Compound, Space group, Case, Theory, Remark, Result
A15 Mo3Ir, -, -, PBEsol+DMFT, -, largest lasting moment of a d shell in the paramagnet 0.153 μB; largest instantaneous moment of a d shell 1.768 μB; mass enhancement of the quasiparticles 1.111
RbKCu2C4, P-4m2, 1 + 1 superlattice, r2SCAN meta-GGA, -, electron effective mass 0.42 electron masses
AgAuGeO2, C2/c, -, r2SCAN meta-GGA, doubtful, electron effective mass 0.36 electron masses
Sc4InGaS2, P-6m2, 1 + 1 superlattice, r2SCAN meta-GGA, -, density 4.398 g/cm³; mean distance to the nearest neighbour 2.662 Å; lattice constant a 3.567 Å; lattice constant c 14.69 Å; mean distance from In to its 6 nearest neighbours 3.081 Å; mean distance from Ga to its 6 nearest neighbours 2.883 Å
CsAuHgTeSe, Aem2, 1 + 1 superlattice, HSE06 hybrid DFT, -, formation energy -0.62 eV per atom
Ir2TeSeF2, P3m1, 1 + 1 superlattice, LDA (VWN), -, calculated band gap 1.02 eV
Ir4In3Pb3, P2/c, 2 + 2 superlattice, HSE06 hybrid DFT, -, formation energy -0.02 eV per atom
BSe, -, "ultrathin sheet, two layers, turned 180°, Se over B", DFT-LDA, -, binding energy of the two layers 0.120 J/m²
PdPtZn2O4, R-3m, 2 + 2 superlattice, r2SCAN meta-GGA, -, volume 11.5 Å³ per atom
InAl2GaAsPSb2, P1, 1 + 1 superlattice, DFT (PBEsol), -, volume 26.2 Å³ per atom
Cd2TeSSe4, C2/m, 1 + 1 superlattice, rVV10, -, density of states within about 0.4 eV of the Fermi level 0.199 states/eV per atom
ζ-Nb4C3, -, -, r2SCAN+SOC, -, density of states within about 0.4 eV of the Fermi level 0.318 states/eV per atom